Task: estimate the DFT (r2SCAN) result for orthorhombic In2AsPS6 (space group Imm2, No. 44).
Answer: mixing energy relative to InPS3 and InAsS3 in the Immm structure 1.442 meV atom⁻¹